First-principles data

We ran HSE06 ΔSCF on r²SCAN+rVV10 geometries on a surface Hf atom (bonded to 6 O, and to N of the adsorbate; 1.1 Å below the adsorbate-free surface's top heavy atom) beside intact adsorbed pyridine on hydroxyl-covered monoclinic HfO₂(001) with a bridging OH density of 7.6 × 10¹⁴ cm⁻² (coverage 0.95 per nm²) (remark: its lab check passed, but had no case like this; its calibration, in a metal, may not carry over; less sure for a transition metal in a compound) and found that its Hf 4f7/2 BE (vs. E_vac of the adsorbate-free surface, one-point calibration to experiment) is 21.32 eV.